First-principles data

At the optB88-vdW level, PdPt2Ni in Pmmm shows a formation energy from the elements of -0.04 eV per atom.